DFT results

PET-OMat-S (machine-learned potential) run on ZnTlAlSe₂STe (space group P1) finished: transverse sound velocity v_t of the polycrystalline aggregate = 1.882 km/s, Debye temperature from elastic constants = 205.3 K
r2SCAN run on AgAlS₂ (silver aluminium sulfide) (space group P-4m2), at 1 gigapascals (remark: without LO-TO splitting) finished: ω_max(Γ) = 475 cm-1
PBEsol run on Hf-V-Mo-Ga compound Hf₄VMo₃Ga₄ (space group I-42m) finished: atomic volume = 16.8 Å³ per atom
SCAN run on chalcopyrite Ga2PAs (space group I-42d) finished: atomic volume = 21.6 Å³ per atom